{"compound": "RhPtPd4", "space_group": "C2/m", "method": "GGA-PBEsol", "elastic Debye temperature θD [K]": 286.8}
{"compound": "monoclinic ordered Hf2.5Ti0.5MoN4", "space_group": "No. 10", "method": "PET-OMat-S (machine-learned potential)", "elastic Debye temperature θD [K]": 459.7}
{"compound": "MgY2Cd4", "space_group": "C2/m", "method": "r²SCAN", "elastic Debye temperature θD [K]": 218.7}
{"compound": "orthorhombic Ag2Au2BiIn2Sb", "space_group": "No. 38", "method": "PET-OMAD-S (machine-learned potential)", "elastic Debye temperature θD [K]": 155.0}
{"compound": "tetragonal Ir2Pt12Rh", "space_group": "No. 87", "method": "PET-OMat-S (machine-learned potential)", "elastic Debye temperature θD [K]": 243.1}
{"compound": "BaSrCa4P2Sb2", "space_group": "I4mm", "method": "AM05", "elastic Debye temperature θD [K]": 186.7}
{"compound": "monoclinic ordered Sc0.2In0.4Al0.2Ga0.2N", "space_group": "No. 8", "method": "HSE", "elastic Debye temperature θD [K]": 502.8}
{"compound": "tetragonal NTi2V2", "space_group": "No. 123", "method": "GGA-PBEsol", "elastic Debye temperature θD [K]": 554.5}
{"compound": "orthorhombic HfRhSi", "space_group": "No. 62", "method": "GGA-PBEsol", "elastic Debye temperature θD [K]": 414.2}
{"compound": "orthorhombic ordered TiNb0.5Ta0.5Co2Si2", "space_group": "No. 25", "method": "PET-OMat-S (machine-learned potential)", "elastic Debye temperature θD [K]": 379.4}
{"compound": "tetragonal BrClH2Yb2", "space_group": "No. 99", "method": "r²SCAN", "elastic Debye temperature θD [K]": 218.4}
{"compound": "Ta5Cr", "space_group": "Cmmm", "method": "GGA-PBEsol", "elastic Debye temperature θD [K]": 245.8}
{"compound": "Cs3RbHg4", "space_group": "P1", "method": "PET-MAD-S 1.6 (machine-learned potential)", "elastic Debye temperature θD [K]": 79.44}
{"compound": "monoclinic ordered BaZnSe0.5S1.5", "space_group": "No. 6", "method": "GGA-PBEsol", "elastic Debye temperature θD [K]": 205.8}
{"compound": "monoclinic Au2O3Si", "space_group": "No. 9", "method": "MACE-MPA-0 (machine-learned potential)", "elastic Debye temperature θD [K]": 194.1}
{"compound": "orthorhombic Co4Nb5PtRu2", "space_group": "No. 44", "method": "GGA-PBEsol", "elastic Debye temperature θD [K]": 287.6}